DFT results

monoclinic zirconium(IV) oxide (space group P2_1/c), point defect Cr_Zr, charge +1, spin 1/2, about C1 symmetry, nucleus: Zr with 7 O at 2.06 to 2.31 Å, 3.33 Å from the atom with the most spin / DD-PBE0 on HSE06 geometries (remark: not checked against measurements) / e²qQ/h (⁹¹Zr) -32.9 MHz